DFT results

formula, symmetry, system, method, remark, result
gaseous WCl5(OH2)⁻, -, anion of: aquapentachlorotungsten, ωB97M-V//ωB97X-D3(BJ), -, GS spin multiplicity 3
MoI2* on the Mo/N-terminated β-Mo2N(001) surface, -, -, rev-vdW-DF2, the program warned about an electronic state, minimum bond length from adsorbed-species molybdenum to surface nitrogen 2.06 Å; d_min(Mo_ads-Mo_surf) 2.24 Å; minimum bond length from adsorbed-species iodine to surface molybdenum 2.89 Å; max. Mo-I bond length (adsorbate) 2.81 Å
gaseous Pd(allyl)H, -, name: (allyl)hydridopalladium, ωB97M-V without VV10//ωB97X-D3(BJ), -, dipole moment 2.51 D
β-silicon nitride, P6_3/m, "B–H defect pair (B_{Si}–H_{i}), net magnetization 1 μB (q = -1), 0 μB (q = -2), metastable geometry for q = -1", DD-r2SCAN, "it has rearranged away from the named sites; one charge is never the lowest (negative U); the pair isn't bound at some charges; from an extrapolated curve; such barriers missed their lab check, and real ones can be far lower", "classical hole trapping barrier from configuration-coordinate potential energy curves, defect charge -2 before capture 1.06 eV"
gas-phase dissociative ionization e⁻ + MeCN → CH2CN + H⁺ + 2 e⁻, -, parent molecule: acetonitrile, CCSD(T)//ωB97X-D3(BJ), -, thermochemical threshold at 0 K 17.70 eV
fcc Cu(111) / 3 atomic planes of Ta-terminated rock-salt TaN(111) / hcp Ru(0001) junction, -, "lowest layer named first, shared in-plane supercell holding 13:9:12 surface cells, peak strain 1.4%, angle between close-packed rows across the lower interface 14°, across the upper 30°", r2SCAN meta-GGA, an idealized interface, d_int (lower Cu to TaN) 2.18 Å; closest Cu-N approach between the lower Cu and the TaN 3.36 Å; closest Cu-Ta approach between the lower Cu and the TaN 2.46 Å
isolated system of one neutral chromium atom and one neutral zirconium atom, -, "lowest electronic state found, relative to the separated-atom limit", scalar-relativistic PBE0, not checked against measurements, interaction energy at a separation of 0.25 Å 9892.7 eV; interaction energy at a separation of 0.3 Å 6579.3 eV; interaction energy at a separation of 0.35 Å 4387.7 eV; interaction energy at a separation of 0.4 Å 3032.3 eV; interaction energy at a separation of 0.45 Å 2177.0 eV; interaction energy at a separation of 0.5 Å 1597.5 eV
pristine TiN(100), -, "ordered monolayer of the phosphonic acid C8H19O3P (R-PO(OH)2 → RPO3* + H2, R = octyl), Γ = 3.2 molecules nm⁻², 2/cell", optB88-vdW on rev-vdW-DF2 geometries, not checked against measurements, "ΔE_rxn per molecule (vs uncoated surface + gas, negative if favourable) -4.10 eV"
gas-phase ion-pair formation e⁻ + MoCl4(NCMe)2 → MoCl4(NCMe)⁻ + MeCN⁺ + e⁻, -, NCMe: acetonitrile, B2GP-PLYP-D3(BJ)//ωB97X-D3(BJ), not checked against measurements, thermochemical threshold at 0 K 10.30 eV
Co interstitial inside the layer of free-standing monolayer 2H-WS2, -, -, r2SCAN+rVV10, the same atoms are lower as another defect; such values missed their lab check, (2+/+) defect level above the top of the valence band -0.44 eV; (2+/+) defect level below the bottom of the conduction band 2.41 eV; CTL (+2/+1) w.r.t. vacuum -6.39 eV; (+/0) defect level above the top of the valence band 0.26 eV; (+/0) defect level below the bottom of the conduction band 1.72 eV; CTL (+1/0) w.r.t. vacuum -5.70 eV
a-SiO2 (4.1 F/nm²), -, "etch step (*O)2SiF2 + HCl(g) → (*O)SiClF2 + *OH (HCl breaking the Si-O back bond), Si site, starting coordination 2 F (1.56, 1.58 Å) + 2 O (1.60, 1.61 Å), rupture of the 1.61 Å bond, lateral cell area 1.45 nm²", transition-state theory on HSE06-D3(BJ)//r2SCAN+rVV10 with a ωB97M-V cluster correction, "r2SCAN+rVV10 missed its lab check on barriers; one patch of a glass that a learned potential made; one site of one small amorphous model; the surface is metastable, as it has a lower form", common logarithm of the rate in s⁻¹ per empty site for crossing the barrier from the gas at 1 Torr and 25 °C -20.4; common logarithm of the rate in s⁻¹ per empty site for crossing the barrier from the gas at 1 Torr and 250 °C -10.7; common logarithm of the rate in s⁻¹ per empty site for crossing the barrier from the gas at 1 Torr and 600 °C -5.4; log base 10 of the per-second reaction rate constant of the adsorbed species at 25 °C -16.0; log base 10 of the per-second reaction rate constant of the adsorbed species at 250 °C -4.5; log base 10 of the per-second reaction rate constant of the adsorbed species at 600 °C 1.6
InAs (F-43m) with B on 6.25% of the In sites (1.1×10²¹ cm⁻³), -, "periodic array of neutral dopants, at the undoped r2SCAN+rVV10 lattice, no spin-orbit coupling", r2SCAN meta-GGA, not checked against measurements; the doped cell's gap is inverted; the doped cell is a semimetal, impurity potential seen by electrons 1.19 eV from EC at a crystal momentum transfer of 1.03 Å⁻¹ (rms matrix element × V_cell) 53 eV Å³
a single Mo adatom on Ta(110) with Ag in a quarter of its top layer, -, -, transition-state theory on RPBE with r2SCAN+rVV10's prefactor, "not checked against measurements; the added element's arrangement is assumed; the prefactor is assumed, and may be tenfold off", adatom-surface atom exchange rate per path at 25 °C 210000 s⁻¹; adatom-surface atom exchange rate per path at 100 °C 6.7e+06 s⁻¹; adatom-surface atom exchange rate per path at 250 °C 3.5e+08 s⁻¹; adatom-surface atom exchange rate per path at 400 °C 3.2e+09 s⁻¹
atomic O on the Si-terminated C54-TiSi2(111) surface, -, "axes a < b < c, the most weakly bound atom of an adsorbed layer of 10.3 O atoms/nm² (7 per cell), with the others left on the surface, most stable site", rev-vdW-DF2, "the clean surface is partly reconstructed; metastable, as a structure with one of the layer's atoms under the surface lies lower", "largest O-induced displacement of a host atom (all O atoms in the cell combined) 1.12 Å; E_strain of the host lattice (whole cell, due to all O atoms) 3.60 eV"
gaseous MoCl4I⁺, -, "singlet, cation of: tetrachloroiodomolybdenum", B2GP-PLYP-D3(BJ)//ωB97X-D3(BJ), a ground state's spin is unsure, electronic energy of the triplet state with respect to the singlet state 0.71 eV
clean Mo(110), -, "reaction Ru(EtCp)2 → C14H17Ru* + H* (by C-H scission; Ru(EtCp)2 = bis(ethylcyclopentadienyl)ruthenium) at a full inhibitor layer of acetylacetone (enol) (bound by Hacac → C5H7O2* + ½ H2; 3.3 per nm²), less one molecule per cell,, surface cell area 1.54 nm², p = 10 Pa", transition-state theory on rev-vdW-DF2//r2SCAN+rVV10, not checked against measurements; an unconfirmed saddle; with estimated vibrations, "Arrhenius activation energy of the reaction from the adsorbed state at 250 °C 1.38 eV; log10(k/s⁻¹) from the adsorbed state at 250 °C -0.4; common logarithm of the rate coefficient for the reverse process (per second) at 250 °C 1.2; base-10 logarithm of the reactive sticking coefficient, 250 °C -12.7"